Calculated properties

Within DFT-r2SCAN, NbB2 [#191] is found to have an E_f of -0.8 eV atom⁻¹. Measurements on it find a formation enthalpy of -251.2 kJ/mol (298 K).